Calculated properties

Cs4Li2InGaCl12 (space group I4/mmm) | PBEsol | heat of formation -1.6 eV/atom
Sc4AlInN6 (space group C2/m, no. 12) | LDA (remark: doubtful: it includes the strain energy of another functional's geometry) | heat of formation -1.8 eV/atom
HfVSi4 (space group Amm2, no. 38) | r2SCAN | heat of formation -0.4 eV/atom
ordered Sc0.5In0.125Ga0.25Al0.125N (space group Cm, no. 8) | r²SCAN+rVV10 (remark: doubtful: it includes the strain energy of another functional's geometry) | heat of formation -1.4 eV/atom
CdTl3InAs4Se (space group R3m, no. 160) | MACE-MPA-0+D3(BJ) (machine-learned potential) | heat of formation 0.0 eV/atom
Fe4CoPt2Ni (space group Amm2, no. 38) | PBEsol | heat of formation -0.1 eV/atom
Au2P3TeI2 (space group Pm, no. 6) | LDA (remark: doubtful: it includes the strain energy of another functional's geometry) | heat of formation 0.0 eV/atom
CaMg2WO6 (space group P21/c) | PBEsol | heat of formation -2.6 eV/atom
NbCrGe (space group P-62m) | PET-OMat-S (machine-learned potential) | heat of formation -0.3 eV/atom
PdNi7Ge4Si4 (space group Pm, no. 6) | PBEsol | heat of formation -0.5 eV/atom
ordered BiSbS0.5Te1.5Se (space group Pm, no. 6) | PET-OMAD-S+D3(BJ) (machine-learned potential) | heat of formation -0.2 eV/atom
CaCu5-type LaNi5 | MACE-MPA-0 (machine-learned potential) | heat of formation -0.3 eV/atom [lab value: formation enthalpy = -158.9 kJ/mol, or -0.2745 eV/atom (298 K)]
In4Al2Se3S3 (space group Cm, no. 8) | PBE+D3(BJ) | heat of formation -0.6 eV/atom
CaGaAl2As (space group P3m1, no. 156) | PBE | heat of formation -0.4 eV/atom
BiP (space group R3m, no. 160) | PBEsol | heat of formation 0.1 eV/atom
Cd3SeTe2 (space group Cm) | PBE | heat of formation -0.5 eV/atom
CoNiAg2Cu4 (space group P4/nmm, no. 129) | PBEsol | heat of formation 0.2 eV/atom
TiSnS4 (space group C2/m, no. 12) | PET-MAD-S 1.6 (machine-learned potential) (remark: doubtful: it includes the strain energy of another functional's geometry) | heat of formation -1.0 eV/atom
PdSbTe (space group P213, no. 198) | r2SCAN | heat of formation -0.4 eV/atom
Zr4CN3 (space group Pm-3m, no. 221) | rev-vdW-DF2 | heat of formation -1.8 eV/atom
wulfenite (PbMoO4) (space group I41/a, no. 88) | r2SCAN | heat of formation -2.0 eV/atom [lab value: formation enthalpy = -1051.9 kJ/mol (wulfenite, 298.15 K)]
ordered Mg0.25Cd0.5Hg0.25Te (space group Cm, no. 8) | SCAN (remark: doubtful: it includes the strain energy of another functional's geometry) | heat of formation -0.5 eV/atom
Ti2WGe6 (space group C222, no. 21) | LDA (remark: doubtful: it includes the strain energy of another functional's geometry) | heat of formation -0.4 eV/atom
BN (space group P-6m2, no. 187), 2D sheet, 1L | PET-OMat-S (machine-learned potential) (remark: doubtful: it includes the strain energy of another functional's geometry) | heat of formation -1.3 eV/atom